First-principles data

With r2SCANh, we obtain for a neutral Sn vacancy in rutile SnO2 [P42/mnm] (24-atom cell) a computed gap between filled and empty levels of 0.000 eV, a net spin moment of the cell of 4 μB and a largest spin moment on one atom of 0.567 μB.
Calculations on CoRu3 [Pm-3m] with DFT (r2SCAN) (remark: doubtful: it includes the strain energy of another functional's geometry) yield a formation energy of 0.23 eV per atom.
With MACE-MPA-0 (machine-learned potential), we obtain for Co3Cu2 [P-3m1] a formation energy of 0.02 eV per atom.
With HSE06@PBE, we obtain for B₂CS [R3m] a computed smallest direct gap of 4.050 eV.
With HSEsol, we obtain for Sb substituting for Te (site 2 of 2) in a sheet of Ge4Te3Se (16.7% Sb) (remark: doubtful) a net spin moment of the cell of 0.000 μB and a largest spin moment on one atom of 0.000 μB.
With DFT (PBE), we obtain for intermetallic AgCuAu₂Sn₂(100) surface [Immm] (slab thickness = 6.0 Å) a density of states within about 0.2 eV of the Fermi level of 0.423 states/eV per atom.
Calculations on intermetallic CoAl₂ [P3̄m1] with DFT (PBEsol) yield a formation energy of -0.21 eV per atom.
Calculations on MgGeO₃(001) surface [C2/m] (slab thickness = 11.9 Å) with DFT (PBE) yield a surface energy of 0.86 J/m².
Calculations on α-LiAlO₂(112̄0) surface (slab thickness = 5.7 Å) with DFT (r2SCAN) yield an ionization energy of 6.31 eV.
Calculations on a neutral B interstitial defect in 4H-Cu [P6₃/mmc] (36-site supercell) with DFT (PBEsol) yield a largest shift of a host atom of 0.148 Å.
With PET-OMat-S+D3(BJ) (machine-learned potential), we obtain for a Ge dopant on a Ga site (site 3 of 4) in Ga₆As₅Sb [R3] (1 out of 12) a substitution energy of 1.06 eV.
With rSCAN, we obtain for a neutral Si vacancy defect (site 2 of 2) in HfSnGe₂Si₂N₈ [P1] (28-site supercell) a net spin moment of the cell of 4 μB and a largest spin moment on one atom of 0.596 μB.